DFT results

a free-standing (110) film of 6 cation layers cut from rutile (P42/mnm) GeO2, 2×1 cell, bare, doped with 2 Al for Ge and 1 O vacancy per 36 Å² cell, dopants in the second cation layer
functional: one-shot HSE06 on r2SCAN+rVV10 orbitals and geometries
remark: the same calculation in r2SCAN+rVV10 missed its lab check
segregation energy from the film's middle (negative if favorable): -0.181 eV per Al

α-cristobalite SiO2(101) with 4.9 Si-H per nm², O atom (in C2H5O2; bonded to C, and to Si of the surface) of reacted acetic acid (turned into C2H5O2 (with H from the slab, on Si)), coverage 0.61 per nm²
functional: r2SCAN+rVV10
remark: other products may be lower
bond length O-C: 1.43 Å
bond length O-Si (to the surface): 1.62 Å
height above the adsorbate-free surface's top heavy atom: 0.9 Å

substitutional lanthanum on an tantalum site in a-TaN, arithmetic mean over sites
functional: PBEsol on r2SCAN geometries
remark: not checked against measurements; a learned potential made the glass; some hops don't start from their lowest state; some hops differ from the host atom's; only 2 sites gave a value; sites were chosen for an easy hop of the host's atom
binding energy to a neighbouring Ta vacancy (positive if they attract): 1.64 eV

Zn and Hf co-doped wurtzite AlN (16.7% and 16.7% of cation sites, respectively), (0001) film, -1% biaxial strain, one Al₃₂Zn₈Hf₈N₄₈ SQS, lowest-barrier unconstrained switching path found, 48 f.u.
functional: HSE06 on r2SCAN+rVV10 geometries
theoretical band gap (at the transition state): 3.1 eV

interstitial H near the interface between nitrided SiO₂ and the polar faces of 4H-SiC, 4.7 Å into the 4H-SiC from interface 2, the C face, (000-1), of 4H-SiC against nitrided SiO2, bonded to 1 C at charge +1, bonded to 4 Si at charge -1
functional: HISS
remark: one site in one model; its depth differs with its charge; the same calculation in HSE06 missed its lab check
effective correlation energy U (charge 0): -1.16 eV

4H-SiC [P63mc], Ga on Si's site next to Si on C's site, 4H polytype, charge 0, spin 1/2, on the hexagonal site of Si and the quasi-cubic site of C, about Cs symmetry, nucleus: Ga with 3 C at 1.95 to 1.96 Å and 1 Si at 2.29 Å, part of the defect, 2.29 Å from the atom with the most spin
functional: DD-PBE0 on HSE06 geometries
quadrupole coupling eQVzz/h of ⁶⁹Ga: 48.9 MHz
net spin on the atom (in its Voronoi cell): 0.152 electrons

the reaction HI* → H* + I* on Ni/Si-terminated NiSi(111) precovered with 6.0 I per nm², 1.16 nm² cell
functional: rev-vdW-DF2
remark: this method missed its lab check on clean surfaces' barriers; an adsorbed state may be short-lived
activation barrier from the adsorbed reactant: 0.72 eV

SiH3Br adsorbed on Sc/Si-terminated ScSi(010) (axes c < a < b)
functional: detailed balance with unit sticking on optB88-vdW//rev-vdW-DF2
remark: the same calculation in rev-vdW-DF2 missed its lab check on binding energies; some starts fell apart, so it may be short-lived
log10 of the desorption rate constant in s⁻¹ (200 °C): -2.4
log10 of the desorption rate constant in s⁻¹ (300 °C): 0.8
log10 of the desorption rate constant in s⁻¹ (400 °C): 3.1

In-Ga-O in the amorphous phase (In:Ga at. ratio 1:1), In atom (bonded to 6 O; 3.84 Å from the defect) at an O vacancy holding one H (charge -1; as H on metal; the missing O was bonded to 2 In and 1 Ga; nearest metals Ga at 1.9 Å, In at 2.3 Å, In at 2.5 Å, In at 3.6 Å and Ga at 3.7 Å)
functional: LAK on r2SCAN geometries
remark: such values missed their lab check, which had only other elements; a learned potential made the glass; it may ionize in a larger cell; metals trap two of the electrons, and in HSE06 such forms are almost never as stable as charge +1
quadrupole coupling C_Q of ¹¹⁵In: -241 MHz

single cobalt adatom on Mo(110) whose surface layer is a quarter Zn
functional: DFT-PBEsol
remark: the same calculation in r2SCAN+rVV10 missed its lab check on metal adatoms; the added element's arrangement is assumed
adsorption energy from the free atom (negative if bound): -5.052 eV

GaN (gallium nitride), Ga-site vacancy paired with Ga-site Zn, spin state with total moment 2 μB for defect charge 0 and 3 μB for defect charge -1, metastable form of the defect at charge 0
functional: HISS
remark: the same atoms are lower as another defect; may be a broken-symmetry spin state; the spin is unsure; this method missed its lab check
transition level above valence band (0/-1): 1.60 eV
transition level below conduction band (0/-1): 2.46 eV

PtAl₂ (platinum dialuminide) [Fm3̄m], fluorite phase, constant 2 GPa hydrostatic tensile prestress, uniaxial tension along [111] with all other stresses relaxed, stress and strain measured from the prestressed state
functional: DFT-r2SCAN
remark: past the first instability in r2SCAN
transverse strain (along [1-10], at 32.5% tensile strain): -8.4 %
transverse strain (along [1-10], at 35% tensile strain): -8.6 %

In-Zn-O in the amorphous phase (In:Zn at. ratio 2:1), O atom (neighbours Zn at 1.97 Å (which has 4 O), Zn at 2.00 Å (4 O), In at 2.16 Å (6 O), In at 2.41 Å (5 O)), melt-quench model no. 5, without defects, 1 eV smearing, energy calibration from the experimental ZnO peak position
functional: r2SCAN with half a core hole
remark: not checked against measurements; a learned potential made the glass
peak cross-section of the O K-edge absorption (1st of 3 peaks): 0.76 Mb
peak cross-section of the O K-edge absorption (2nd of 3 peaks): 1.16 Mb
peak cross-section of the O K-edge absorption (3rd of 3 peaks): 0.42 Mb

decomposition of surface-bound SiH₃Cl to surface-bound SiH₂Cl and H on Si-terminated CoSi₂(111) bearing an EtCp precoverage of 3.4 per nm², surface cell area 1.49 nm²
functional: rev-vdW-DF2
remark: the layer has a lower arrangement that the search missed; DFT didn't follow the whole path
Si-H distance in the transition state (breaking bond): 1.60 Å
magnitude of the transition state's imaginary frequency (rigid slab): 70 cm-1
net Bader charge on the adsorbate in the transition state: -0.35 e
zero-point correction to the forward barrier: -0.03 eV

Ni at the Rh(111)/TiN(111) coincidence interface with N-terminated TiN, solute at the most open of the Rh sites, 1.00 nm² of interface per solute, matching 16:13 surface unit cells, rotated 13.9°, TiN at -0.4% and -0.4% strain
functional: DFT-r2SCAN
remark: not checked against measurements; an idealized interface, with no sites tried inside the TiN
segregation energy from a substitutional site in bulk Rh (negative if bound): -0.06 eV

In-Ga-Zn oxide (amorphous, 1:4:1 metal atomic ratio), O atom (bonded to 1 In and 2 Ga; 3.23 Å from the defect) at interstitial H (charge -1; as a hydroxyl; nearest metals In at 2.4 Å, Ga at 2.5 Å, Ga at 2.7 Å, In at 2.8 Å and In at 2.8 Å)
functional: HSE06 on r2SCAN geometries
remark: such values missed their lab check; a learned potential made the glass; metals trap two of the electrons, and in HSE06 such forms are almost never as stable as charge +1; includes a lasting rearrangement of the glass
quadrupole coupling C_Q of ¹⁷O: 6.93 MHz